{"formula": "vanadium rhodium arsenide (VRhAs)", "sg": "Pnma, #62", "case": "double counting: fixed, kelvin: 600", "xc": "PBEsol+DMFT at 600 K with a fixed double counting, paramagnetic", "DMFT bandgap Eg in the PM phase [eV]": 0.0, "ratio of the DMFT effective mass to the band mass": 3.0, "DMFT-calculated electronic heat capacity coefficient per f.u. [mJ/(mol K²)]": 27.5, "largest long-lived local moment along one axis in paramagnetic DMFT [Bohr magnetons]": 1.4, "maximum instantaneous local moment along a single axis (DMFT) [Bohr magnetons]": 2.30}